{"formula": "Sr3Ca3Zn2", "sg": "P2/m", "xc": "PBEsol", "DOS near EF (about ±0.4 eV) [states/eV per atom]": 0.979, "configurational energy (Pmma ordering taken as zero) [meV atom⁻¹]": -0.369}
{"formula": "MnNi₄Au", "sg": "P1̄, #2", "xc": "PBEsol", "remark": "not the ground state", "DOS near EF (about ±0.4 eV) [states/eV per atom]": 1.528, "highest zone-center phonon frequency of the computed cell [1/cm]": 274.0, "highest spin moment of any atom [μB]": 3.169}
{"formula": "NiAu₇", "sg": "I4/mmm, #139", "xc": "PBEsol", "DOS near EF (about ±0.4 eV) [states/eV per atom]": 0.491, "polycrystalline shear modulus in the Voigt-Reuss-Hill approximation [GPa]": 29.89, "modulus of elasticity (Hill average) [GPa]": 84.95, "second-order elastic constant C11 [GPa]": 250.4, "second-order elastic constant C12 [GPa]": 133.8, "second-order elastic constant C13 [GPa]": 160.6}
{"formula": "Nb₂MoReSe₈", "sg": "P3m1, #156", "case": "fixed Nb₂MoReS₈ cell", "xc": "LDA", "DOS near EF (about ±0.4 eV) [states/eV per atom]": 0.571, "spin polarisation in the vicinity of the Fermi level [%]": 1.11, "highest spin moment of any atom [μB]": 0.099}
{"formula": "AuSnSb", "sg": "P4/nmm, #129", "xc": "HSE06", "remark": "doubtful", "DOS near EF (about ±0.4 eV) [states/eV per atom]": 0.381}
{"formula": "Ag2CoGeSe4", "sg": "Pmn21", "case": "spins up-up-down-down", "xc": "PBEsol", "DOS near EF (about ±0.4 eV) [states/eV per atom]": 0.473, "highest spin moment of any atom [μB]": 1.838, "E − E(parallel-spin start) [meV per Co atom]": -22.29}
{"formula": "V11Mo", "sg": "Immm", "xc": "HSE06", "DOS near EF (about ±0.4 eV) [states/eV per atom]": 1.183}
{"formula": "Y₅ScRh₃Pd₃", "sg": "Imm2, #44", "xc": "r²SCAN", "DOS near EF (about ±0.4 eV) [states/eV per atom]": 0.518}